rhombohedral Ti3HfC4 (R-3m), (01-18) face | DFT (PBEsol) | surface energy 1.86 J/m2
orthorhombic CdLiKTe2 (Cmc2_1) | r2SCAN+rVV10 | bulk modulus 24 GPa
CaDyCo2Si2 (P4/nmm) | r2SCAN meta-GGA (remark: 4f moments left out) | largest atomic moment 0.96 μB | magnetisation 0.00 T | size of the spin polarisation at Fermi level 0.00 % | lead of parallel spins over the best other order -21 meV per magnetic atom
monoclinic CuNi2Ta (C2/m) | r2SCAN meta-GGA | density 11.97 g/cm³ | energy above competing phases 20 meV/atom | cohesive energy 5.51 eV/atom | states at Fermi level 0.38 per eV per atom
Hf2ZrTiWC5 (P63mc) | r2SCAN meta-GGA | energy of formation -0.83 eV/atom
Na3Bi4Te8 (P-3m1), (0001) surface | r2SCAN+rVV10 | work function 5.77 eV
monoclinic OsCr2Sr2TlO12 (C2/c) | r2SCAN meta-GGA (remark: the magnetic order is undecided) | net moment 0.06 μB/atom
trigonal Zr2Mg6C (P-3m1) | r2SCAN meta-GGA | volume 21.3 Å³/atom
cubic AlNi6Nb (Pm-3m) | r2SCAN meta-GGA | volume 11.5 Å³/atom
orthorhombic W2AlLiN4 (Pnnm), (010) face | r2SCAN meta-GGA | surface energy 2.87 J/m2
hexagonal AgSr2AsTe (P6_3/mmc) | r2SCAN+rVV10 | energy of formation -1.36 eV/atom
V2Sb (I4/mmm), no spin | r2SCAN meta-GGA | density 7.15 g/cm³ | cohesive energy 4.12 eV/atom | states at Fermi level 0.466 per eV per atom
hexagonal titanium diboride, (0001) face | DFT (PBEsol) | surface energy 4.54 J/m2
cubic HfBa2GeO6 (Fm-3m) | HSE06 hybrid DFT | energy of formation -2.85 eV/atom
tetragonal Cu4NiZr3 (P4/mmm) | r2SCAN meta-GGA | shear modulus 44 GPa | Young's modulus 118 GPa
KCuSi10O21 (P2/c) | r2SCAN+rVV10 | bulk modulus 42 GPa
trigonal V5Cr2Al5O18 (P-3), (0001) face | r2SCAN meta-GGA (remark: may be polar) | surface energy 1.67 J/m2
smithsonite (zinc(II) carbonate) | r2SCAN+U, scaled to measurement | energy of Mn²⁺'s emission from r2SCAN+U 1.90 eV
W2NiRu (Pmmn), (101) surface, no spin | r2SCAN meta-GGA | surface energy 3.04 J/m2
monoclinic NbTiZrO6 (P2_1/c) | r2SCAN meta-GGA | energy of formation -3.25 eV/atom
LuWN3 (C2/c), no spin | r2SCAN meta-GGA | energy of formation -1.16 eV/atom
triclinic Rh6AlAg24GdF48 (P1) | HSE06 hybrid DFT | computed band gap 2.62 eV
cubic Sn2Ru8Ti3Hf3 (Pm-3m) | r2SCAN+rVV10 | energy of formation -0.74 eV/atom
tetragonal Y2PbO2 (I4/mmm), (105) face | r2SCAN meta-GGA (remark: on (105), nearest to Pb and Y) | barrier to splitting gaseous H2 in r2SCAN 0.07 eV